DFT results

According to transition-state theory on rev-vdW-DF2 on r2SCAN+rVV10 geometries, one H2 molecule in amorphous La2Si2O7 network (remark: not checked against measurements; a learned potential made the glass; uncertain by an order of magnitude or more; a real film may be far more permeable; in some cells a lower path may be missing, or the barrier is only a lower bound for its path, or a structure isn't fully relaxed, or the top is approximate, as no saddle converged) has a base-10 logarithm of the dilute-gas permeability P in mol/(m s Pa) at 25 °C, median across 5 cells of -33.1, a base-10 logarithm of the dilute-gas permeability P in mol/(m s Pa) at 200 °C, median across 5 cells of -25.7, a base-10 logarithm of the dilute-gas permeability P in mol/(m s Pa) at 400 °C, median across 5 cells of -22.0 and a base-10 logarithm of the dilute-gas permeability P in mol/(m s Pa) at 900 °C, median across 5 cells of -18.1. According to transition-state theory on r2SCAN+rVV10, one HF molecule in amorphous GeS2 network (in the limiting constriction of one cell, whose centre lies 3.3 Å from the nearest atom of the undistorted network, shortest contact 2.70 Å for H···S) (remark: not checked against measurements; a learned potential made the glass; may hold only below about 10^4 Pa; uncertain by an order of magnitude or more; a real film may be far more permeable) has a log₁₀ gas permeability in mol·m/(m²·s·Pa), that cell, dilute limit, 25 °C of -8.4. At the transition-state theory on r2SCAN+rVV10 level, one N2 molecule in a-SiO_x with x = 1.75 (simulation cell: Si40O70) (at one cell's bottleneck, in a ring of 7 Si and 7 O atoms, centred 1.9 Å from the nearest atom of the undisturbed glass, closest contact N to O 2.51 Å) (remark: not checked against measurements; the glass is a bond-switching model; uncertain by an order of magnitude or more; a real film may be far more permeable) shows a log₁₀ gas permeability in mol·m/(m²·s·Pa), that cell, dilute limit, 25 °C of -36.6, a log₁₀ gas permeability in mol·m/(m²·s·Pa), that cell, dilute limit, 200 °C of -28.7, a log₁₀ gas permeability in mol·m/(m²·s·Pa), that cell, dilute limit, 400 °C of -24.7 and a log₁₀ gas permeability in mol·m/(m²·s·Pa), that cell, dilute limit, 900 °C of -20.5. At the transition-state theory on r2SCAN+rVV10 level, one H2O molecule in amorphous Si4O5N2 (at one cell's bottleneck, in a ring of 7 Si, 3 N and 4 O atoms, centred 2.07 Å from the nearest atom of the undisturbed glass, closest contact H to O 1.73 Å) (remark: not checked against measurements; a learned potential made the glass; for the intact gas, which may also react with the glass; a lower path may be missing; uncertain by an order of magnitude or more; a real film may be far more permeable) shows a log₁₀ gas permeability in mol·m/(m²·s·Pa), that cell, dilute limit, 200 °C of -26.9, a log₁₀ gas permeability in mol·m/(m²·s·Pa), that cell, dilute limit, 400 °C of -23.7 and a log₁₀ gas permeability in mol·m/(m²·s·Pa), that cell, dilute limit, 900 °C of -20.2. At the transition-state theory on rev-vdW-DF2 on r2SCAN+rVV10 geometries level, one N2 molecule in amorphous Na2Si2O5 network (remark: not checked against measurements; a learned potential made the glass; uncertain by an order of magnitude or more; a real film may be far more permeable; in some cells a lower path may be missing, or what the saddle joins is unconfirmed, or the barrier is only a lower bound for its path, or one of the path's saddles is unconfirmed, so the barrier may be too low) shows a base-10 logarithm of the dilute-gas permeability P in mol/(m s Pa) at 25 °C, median across 5 cells of -41.8, a base-10 logarithm of the dilute-gas permeability P in mol/(m s Pa) at 200 °C, median across 5 cells of -31.9 and a base-10 logarithm of the dilute-gas permeability P in mol/(m s Pa) at 400 °C, median across 5 cells of -26.8. According to transition-state theory on r2SCAN+rVV10, one NH3 molecule in amorphous TiSi2O6 network (at one cell's bottleneck, in a ring of 1 Ti, 7 Si and 8 O atoms, centred 1.71 Å from the nearest atom of the undisturbed glass, closest contact H to O 1.98 Å) (remark: not checked against measurements; a learned potential made the glass; may hold only below about 10^-7 Pa; a lower path may be missing; uncertain by an order of magnitude or more; a real film may be far more permeable) has a log₁₀ gas permeability in mol·m/(m²·s·Pa), that cell, dilute limit, 25 °C of -28.4. According to transition-state theory on PBE0-D3(BJ) on r2SCAN+rVV10 geometries, one Ar atom in a-SiO_x with x = 1.5 (simulation cell: Si44O66) (remark: not checked against measurements; the glass is a bond-switching model; uncertain by an order of magnitude or more; a real film may be far more permeable; in some cells the top is approximate, as no saddle converged) has a base-10 logarithm of the dilute-gas permeability P in mol/(m s Pa) at 25 °C, median across 5 cells of -38.2, a base-10 logarithm of the dilute-gas permeability P in mol/(m s Pa) at 200 °C, median across 5 cells of -29.4, a base-10 logarithm of the dilute-gas permeability P in mol/(m s Pa) at 400 °C, median across 5 cells of -24.9 and a base-10 logarithm of the dilute-gas permeability P in mol/(m s Pa) at 900 °C, median across 5 cells of -20.3. According to transition-state theory on rev-vdW-DF2 on r2SCAN+rVV10 geometries, one CH4 molecule in amorphous GeSe2 (remark: not checked against measurements; a learned potential made the glass; uncertain by an order of magnitude or more; a real film may be far more permeable; in some cells the gas only turns or shifts at the saddle, or the barrier is only a lower bound for its path, or a lower path may be missing) has a base-10 logarithm of the dilute-gas permeability P in mol/(m s Pa) at 25 °C, median across 5 cells of -30.6, a base-10 logarithm of the dilute-gas permeability P in mol/(m s Pa) at 200 °C, median across 5 cells of -24.7 and a base-10 logarithm of the dilute-gas permeability P in mol/(m s Pa) at 400 °C, median across 5 cells of -21.6.